1. β-carborundum, P replacing Si (PSi), 1 in 27: PBE (remark: doubtful) total spin moment ms of the cell 0.296 μ_B, largest single-site spin moment (m_max) 0.003 μ_B
2. Bi4S3Te3, P substituting for S (3-fold site) in a sheet, 1 in 6: PBE (remark: doubtful: the moment doesn't fit the electron count, so bands are partly filled on this k-mesh) total spin moment ms of the cell 0.834 μ_B, largest single-site spin moment (m_max) 0.190 μ_B
3. CoPtO2 delafossite, N replacing O (NO), 25% N: RPBE total spin moment ms of the cell 0.634 μ_B, largest single-site spin moment (m_max) 0.423 μ_B
4. InGa5P2As4 (P3m1), neutral Ga vacancy (site 2 of 5), 36-atom cell: PBE (remark: doubtful) total spin moment ms of the cell 0.000 μ_B, largest single-site spin moment (m_max) 0.000 μ_B
5. ZnMgSe2 (R3m), Bi replacing Se (BiSe) (next to 3 Mg and 1 Zn), 1 in 14: PBE total spin moment ms of the cell 1 μ_B, largest single-site spin moment (m_max) 0.228 μ_B
6. rock-salt lithium chloride, Zn replacing Li (ZnLi), 1 in 27: r2SCAN total spin moment ms of the cell 1 μ_B, largest single-site spin moment (m_max) 0.408 μ_B
7. Ti2GaCuO6 (R3), Sn replacing Ga (SnGa), 1 in 4: PBE total spin moment ms of the cell 0.997 μ_B, largest single-site spin moment (m_max) 0.191 μ_B
8. In4Se3S (P3m1), Bi replacing Se (BiSe) (site 1 of 3), 1 in 12: PBE+D3(BJ) (remark: doubtful) total spin moment ms of the cell 0.346 μ_B, largest single-site spin moment (m_max) 0.083 μ_B
9. In2Sc3N5 (C2/m), Cd replacing In (CdIn), 12.5% Cd: r2SCAN (remark: doubtful) total spin moment ms of the cell 0.000 μ_B, largest single-site spin moment (m_max) 0.000 μ_B
10. α-quartz BeF2 (P3121), Al substituting for Be, 1 in 9: r2SCAN total spin moment ms of the cell 1 μ_B, largest single-site spin moment (m_max) 0.084 μ_B
11. Ge3Si3N8 (R3), neutral Si vacancy, 28-atom cell: SCAN total spin moment ms of the cell 4 μ_B, largest single-site spin moment (m_max) 0.567 μ_B
12. K6Si2O7 (P21/c), neutral K vacancy (VK) (site 2 of 3), 30-atom cell: PBEsol total spin moment ms of the cell 1 μ_B, largest single-site spin moment (m_max) 0.151 μ_B